| Formula | Symmetry | System | Functional | Remark | Result |
|---|---|---|---|---|---|
| Gd-substituted polar orthorhombic HfO2 with Gd on 6.25% of cation sites and 1.56% of the O sites vacant to compensate it | - | epitaxially strained to the (001) plane of the polar phase at -2% biaxial strain, in its own lowest-energy orientation, single Hf30Gd2O63 SQS | HSE06 on r2SCAN+rVV10 geometries | not checked against measurements | energy difference from the polar Pca2_1 film, E − E_film(Pca2_1) -33.9 meV per formula unit |
| α-cristobalite SiO2(101) with 4.9 single silanols per nm² | - | band of the symmetric C-H stretch of CH3 bonded to N (6 modes per cell) at the reacting site after the step Mg-O-H* + Hf(NMe2)4 → Mg-O-Hf(NMe2)3* + HNMe2 (earlier: MgCp2 binds at O-H and loses Cp as CpH, then H2O replaces the grafted group's Cp with OH, releasing CpH), 1.6 nm² cell | PBEsol | not checked against measurements; the product may have lower forms; rough, from few k-points | infrared intensity per cell, sum of the two in-plane polarizations 440 km/mol |
| diamond-cubic germanium | Fd-3m, No. 227 | Sb-vacancy complex (V_Ge–Sb_Ge), at the measured lattice, charge -2, spin 1/2, about Cs symmetry, nucleus: Ge with 4 Ge at 2.46 to 2.53 Å, 2.53 Å from the atom with the most spin, mean of 2 alike | HSE06 | probably depends on the cell's size | Voronoi spin population of the atom 0.064 electrons; Ns↑ − Ns↓ in the atom's PAW sphere 0.007 electrons; p-orbital spin population in the atom's PAW sphere 0.030 electrons; Nd↑ − Nd↓ in the atom's PAW sphere 0.002 electrons |
| rutile SnO2, clean (110) surface | - | ordered monolayer of the carboxylic acid C8H8O2 (R-COOH → RCOO* + H*, R = benzyl, H* on a surface anion), packing density 4.66 molecules/nm², 2 per supercell | optB88-vdW on rev-vdW-DF2 geometries | not checked against measurements; sensitive to the slab's thickness; not every molecule is bonded to the surface; protons moved, so the layer isn't quite the equation's product | per-molecule reaction energy ΔEr (from the uncoated surface and gaseous reactant, ΔEr < 0 favorable) -2.40 eV |
| gas-phase dissociative ionization e⁻ + Y(SMe)3 → Y(SMe)2 + SMe⁺ (rearranged) + 2 e⁻ | - | - | r2SCAN-D4//ωB97X-D3(BJ) | not checked against measurements | 0 K thermochemical threshold energy 11.77 eV |
| NH2NH* on Rh(211) at an EtCp precoverage of 1.7 nm⁻² | - | 1.78 nm² surface supercell | optB88-vdW//rev-vdW-DF2 | the same calculation in rev-vdW-DF2 missed its lab check on clean surfaces; the clean surface was searched harder than the layer; the clean surface's cell may differ in width | coverage-induced change in adsorption energy from the clean surface (positive if weaker) 0.20 eV |
| monoclinic HfO2 | P21/c | Mg on Hf's site next to a vacancy of O, on the O site with 3 Hf neighbours at a mean 2.08 Å, net spin 1 μB at charge -1 and 0 μB at charge -2, in a metastable form at charge -2 | HSE06 | such values missed their lab check | energy released on relaxing charge state -1 from the equilibrium geometry of charge state -2 to its own 1.05 eV; HR factor, q = -1, starting at the q = -2 geometry 31; effective phonon energy at charge -1, -1/-2 configuration coordinate 28 meV; energy released on relaxing charge state -2 from the equilibrium geometry of charge state -1 to its own 0.93 eV; HR factor, q = -2, starting at the q = -1 geometry 28; effective phonon energy at charge -2, -1/-2 configuration coordinate 26 meV |
| gas-phase ligand-exchange reaction SiHBr3 + SiH4 → SiH2Br2 + SiH3Br | - | - | transition-state theory with Eckart tunneling on PW6B95-D3(BJ)//ωB97X-D3(BJ) | not checked against measurements | log10 of the high-pressure-limit rate constant (cm³ molecule⁻¹ s⁻¹) at 100 °C -37.3; log10 of the high-pressure-limit rate constant (cm³ molecule⁻¹ s⁻¹) at 200 °C -32.1; log10 of the high-pressure-limit rate constant (cm³ molecule⁻¹ s⁻¹) at 300 °C -28.7; log10 of the high-pressure-limit rate constant (cm³ molecule⁻¹ s⁻¹) at 400 °C -26.3 |
| clean Pd(111) | - | Hf atom (bonded to 4 Cl, and to 3 Pd of the surface) of intact adsorbed HfCl4, coverage 0.95 × 10¹⁴ cm⁻² | PBEsol ΔSCF on r2SCAN+rVV10 geometries | not checked against measurements; less sure for a transition metal in a compound | XPS chemical shift of Hf 4f7/2 vs. Hf bonded to 4 Cl in HfCl4(g) (adsorbate-free surface work function added) -3.02 eV |
| amorphous oxide of In and Zn in the atomic ratio 1:1 | - | In atom (bonded to 4 O; 2.68 Å from the defect) at an O vacancy holding two H (charge 0; as two H on metals; the missing O was bonded to 3 In and 1 Zn; nearest metals Zn at 1.9 Å, In at 2.1 Å, In at 2.2 Å, In at 2.8 Å and In at 3.0 Å) | r2SCAN | not checked against measurements; a learned potential made the glass; with the core hole its sign may differ | In 1s binding energy shift in the initial-state approximation, relative to the In mean in the pristine film -0.16 eV; In 1s binding energy shift without final-state effects, relative to the same atom in the absence of the defect -0.16 eV |
| amorphous Ga2O3 (a-Ga2O3) | - | Ga atom (bonded to 5 O; 2.85 Å from the defect) at interstitial H (charge -1; as H on metal; nearest metals Ga at 1.6 Å, Ga at 2.8 Å, Ga at 2.9 Å, Ga at 3.0 Å and Ga at 3.2 Å) | LAK on r2SCAN geometries | such values missed their lab check; a learned potential made the glass; usually not the lowest form at this charge | NQCC C_Q for Ga-71 15.0 MHz |
| VN (vanadium(III) nitride) | P-6m2, No. 187 | Ir interstitial migration | r2SCAN | not checked against measurements; a lower path may be missing | energy barrier for migration parallel to [001] 0.97 eV; upper bound on the 3D migration barrier 1.21 eV; solution energy at the highest saddle point, relative to bulk Ir 14.50 eV |
| antipolar orthorhombic (Pbca) Hf0.75Zr0.25O2 with Mg on 3.12% of the cation sites and compensating vacancies on 1.56% of the O sites | - | stress-free, one quasi-random Hf23Zr8MgO63 cell | r2SCAN+rVV10 | - | ECN of Mg 5.9; average bond length of Mg 2.126 Å; ECN of Hf 6.8; average bond length of Hf 2.129 Å; ECN of Zr 6.7; average bond length of Zr 2.149 Å |
| a-InGaZnO (In:Ga:Zn = 10:1:1) | - | In atom (with a share of the trapped electrons; neighbours O at 2.14, 2.17, 2.19 and 2.32 Å; nearest metal Ga at 2.75 Å; 1.62 Å from the defect) at an O vacancy (charge 0; the missing O was bonded to 2 In and 1 Ga; nearest metals Ga at 1.5 Å, In at 1.6 Å, In at 2.3 Å, In at 3.2 Å and In at 3.5 Å) | LAK on r2SCAN geometries | such values missed their lab check, which had only other elements; a learned potential made the glass | ¹¹⁵In quadrupolar coupling constant C_Q -328 MHz; asymmetry parameter η of the electric field gradient tensor 0.59 |
| Sc(N(CH3)2)3 adsorbed on Al/Sc-terminated Al3Sc(111) precovered with 5.4 C2H5 per nm² | - | 2.03 nm² cell | r2SCAN+rVV10//rev-vdW-DF2 | a rough estimate, and no saddle; the path's top lies elsewhere | energy barrier for the molecule to penetrate the adlayer, relative to the gas phase 0.98 eV |
| short-circuited NbN(111)/Hf0.5Zr0.5O2(001)/NbN(111) capacitor with a polar Pca2_1 film and Nb-terminated electrodes | - | abrupt monodomain MFM stack, ordered alloy of 8 cation layers, rs-NbN strained to the ferroelectric's lattice, P with respect to cubic fluorite | PBEsol with a finer k-mesh on r2SCAN+rVV10 geometries | the same calculation in r2SCAN+rVV10 missed its lab check; an electrode reconstructed; a band edge may be pinned at the Fermi level; electrons in the film probably pin an interface's barrier; includes any change in the interface's bonding | ΔφBn on switching P from pointing toward the electrode to pointing away from it 0.42 eV |
| bixbyite In2O3 | Ia-3 | Os on In's site, charge +1, spin 1, on the In site with 6 O at a mean 2.18 Å, about Ci symmetry, nucleus: Os with 6 O at 1.99 to 2.05 Å, part of the defect and with the most spin | DD-PBE0 on HSE06 geometries | transition-metal guests' couplings missed their lab check; the orbital term is left out, and may be large; the isotropic part lacks core polarization | ¹⁸⁹Os anisotropic hyperfine parameter b (A∥ = a + 2b) 40.2 MHz |
| breakup of surface-bound HCOOH into adsorbed HCO and OH fragments on the (321) face of molybdenum already carrying 3.0 (CH3)3CN per square nanometer | - | 1.67 nm² surface supercell | optB88-vdW//rev-vdW-DF2 | the same calculation in rev-vdW-DF2 missed its lab check on clean surfaces' barriers; the layer has a lower arrangement that the search missed; counts from the reactant's rearranged layer; the top may be too high, as its layer is in a higher form than the reactant's; the search may have missed a lower arrangement of the layer; any barrier to entering the layer is left out | transition-state energy relative to the gas-phase reactant -1.11 eV |
| interstitial O near the interface of Al2O3 on As-terminated In0.5Ga0.5As(001) | - | 8.6 Å into the In0.5Ga0.5As from interface 1, the upper As-terminated (001) face of In0.5Ga0.5As against Al2O3, bonded to 1 As + 1 Ga at charge 0, bonded to 2 Ga + 2 In at charge -2 | r2SCAN | one site in one model; one charge is only metastable; its depth differs with its charge; the same calculation in HSE06 missed its lab check | thermodynamic charge transition level ε(0/-2) referenced to the In0.5Ga0.5As valence band maximum 0.78 eV |
| β-trisilicon tetranitride | - | interstitial Rh, charge 0, spin 1/2, about C1 symmetry, nucleus: N with 3 Si at 1.74 to 1.76 Å and 1 Rh at 2.43 Å, 2.43 Å from the atom with the most spin | HSE06 | - | ¹⁴N Fermi contact hyperfine constant 3.08 MHz; axial part b of the ¹⁴N hyperfine interaction (A∥ = a_iso + 2b) 1.12 MHz; ¹⁴N quadrupole coupling constant e²qQ/h -1.59 MHz; ηQ 0.15; Voronoi spin population of the atom 0.014 electrons; Ns↑ − Ns↓ in the atom's PAW sphere 0.001 electrons |
| gas-phase ion-pair formation e⁻ + SbMe2(NHtBu) → SbMe(NHtBu)⁺ + CH3⁻ + e⁻ | - | - | PBE0-D3(BJ)//ωB97X-D3(BJ) | not checked against measurements | 0 K thermochemical threshold energy 8.79 eV |
| C2/m β-Ga2O3 with 5.56% Se-for-O substitution (3.2×10²¹ dopants per cm³) | - | q = 0 dopants in a periodic supercell, 3 Ga first neighbours incl. 1 tetrahedral Ga, undoped-host r2SCAN lattice parameters, scalar-relativistic | HSE06 on r2SCAN geometries | not checked against measurements; the valence band edge is ill-defined | theoretical mean position of the Se p gap level above E_VBM 0.81 eV; theoretical bottom of the Se p level in the gap, above the valence band edge 0.03 eV; theoretical upper edge of the Se-p gap band vs. VBM 1.23 eV; occupied fraction of the Se p-like level inside the energy gap 100 %; Se share of the in-gap Se p level 38 % |
| gaseous CrBr3 | - | name: chromium tribromide | binary-encounter-Bethe (BEB) theory on Hartree-Fock orbitals with an ωB97M-V threshold | not checked against measurements; its ionization threshold is unsure | total electron-impact ionization cross section at 12 eV 0.367 Å² |
| unsupported (11-20) film of hexagonal (P-3m1) La2O3, 7 cation layers thick | - | 3.9 x 3.9 x 6.1 Å reference cell for hkl, uncovered surfaces | r2SCAN+rVV10 | this method missed its lab check | surface relaxation of the metal-layer spacing d_1,2 compared with the bulk crystal (first layer outermost, mean of both surfaces) -5.0 %; surface relaxation of the metal-layer spacing d_2,3 compared with the bulk crystal (first layer outermost, mean of both surfaces) 2.3 %; surface relaxation of the metal-layer spacing d_3,4 compared with the bulk crystal (first layer outermost, mean of both surfaces) -0.1 % |
| wurtzite AlN | P63mc | Ca on Al's site next to a vacancy of N, in its lowest form at each charge | HSE06 | not checked against measurements | algebraically smallest eigenvalue of Pij, the elastic dipole tensor, in the +2 charge state with EF at the valence-band edge (positive if the crystal expands) 13.3 eV; middle principal elastic dipole moment at charge +2, Fermi level at VBM (sign convention: positive expands the crystal) 13.8 eV; largest elastic dipole eigenvalue at charge +2, Fermi energy at the valence-band maximum (positive if the lattice expands) 23.8 eV |
| amorphous oxide of In and Zn in the atomic ratio 2:1 | - | O atom (bonded to 3 In and 1 Zn; 3.31 Å from the defect) at an O vacancy with one H 3.7 Å away (charge -1; as H on metal; the missing O was bonded to 1 In and 2 Zn; the metals nearest to the vacant site are Zn at 1.7 Å, In at 1.8 Å, Zn at 1.8 Å, Zn at 3.0 Å and In at 3.4 Å) | HSE06 on r2SCAN geometries | such values missed their lab check; a learned potential made the glass; it may ionize in a larger cell; metals trap two of the electrons, and in HSE06 such forms are almost never as stable as charge +1 | nuclear quadrupole coupling constant C_Q of ¹⁷O 3.34 MHz |
| reaction tmeda* → CH3N(CH2)CH2CH2N(CH3)CH3* + H* on Al-terminated Ni2Al3(10-11) | - | tmeda: tetramethylethylenediamine | optB88-vdW//rev-vdW-DF2 | the same calculation in rev-vdW-DF2 missed its lab check | activation energy from the adsorbed reactant 1.31 eV; transition-state energy relative to the gas-phase reactant -0.40 eV |
| LaCu2Si2 | I4/mmm, No. 139 | - | r2SCAN + Boltzmann transport | this method missed its lab check | electron-phonon resistivity at 295 K along [100] 13.1 μΩ·cm; ρph along the c axis at 295 K 12.3 μΩ·cm; phonon-limited electrical resistivity at 295 K, averaged over directions 12.8 μΩ·cm |
| clean wz-ZnO(10-10) surface | - | C atom (in C9H17N2Zr; bonded to H, 2 C and Zr; one of 5 alike) of the adsorbed product of the step ZrCp(NMe2)3 → Zr(C5H5)(NMe2)2* + NMe2*, coverage 0.75 × 10¹⁴ cm⁻² | r2SCAN ΔSCF on r2SCAN+rVV10 geometries | its lab check passed, but had no case like this; the product may have lower forms | C 1s core ionization energy (relative to the vacuum level of the surface with no adsorbate, calibrated using one experimental peak) 290.44 eV |
| cubic yttrium(III) oxide | - | H–Hf complex (H_i–Hf_Y), charge -1, spin 1/2, on the Y site with 6 O at a mean 2.28 Å, about C1 symmetry, nucleus: Y with 6 O at 2.27 to 2.36 Å, 3.81 Å from the atom with the most spin | DD-PBE0 on HSE06 geometries | hardly checked against measurements for such a metal; the orbital term is left out, and may be large; the isotropic part lacks core polarization | ⁸⁹Y isotropic hyperfine coupling constant -30.7 MHz; axial component b of the ⁸⁹Y hyperfine tensor (where A∥ = a + 2b) -1.53 MHz |
| tetragonal (P42/nmc) ZrO2 with Ba on 3.12% of the cation sites and W on 3.12% of the cation sites | - | stress-free, one quasi-random Zr30BaWO64 cell | r2SCAN | the same calculation in r2SCAN+rVV10 missed its lab check; the tetragonal cell is distorted, and is tetragonal only on average; functionals disagree widely | orientationally averaged static dielectric constant, clamped cell 69.1; ε_min^S (static, smallest principal value) 19.9; intermediate principal low-frequency dielectric constant at constant strain, ionic plus electronic 84.9; highest principal component of the static clamped-strain permittivity 102.6 |
| reaction Ru(dmbd)(CO)3* → Ru(CH3C(CH2)C(CH2)CH2)(CO)3* + H* on Al-terminated RuAl(100) precovered with 14.9 Al per nm² | - | 1.61 nm² cell, dmbd: 2,3-dimethylbutadiene | harmonic transition-state theory on rev-vdW-DF2 | this method missed its lab check on clean surfaces' barriers; the barrier may be far too high, as the path may not begin at the reactant's lowest pose; the layer is metastable; DFT didn't follow the whole path; may be too fast, as any rise to the separated fragments isn't counted | log10 of the reactive sticking coefficient at 300 °C -1.2 |